According to r²SCAN, W migration by the interstitial mechanism in NbN (P-6m2) (remark: not checked against measurements; a lower path may be missing) has a migration energy along [001] of 2.28 eV, a migration energy for three-dimensional diffusion of 2.59 eV and a highest saddle-point energy along the W diffusion path relative to bulk W of 14.78 eV.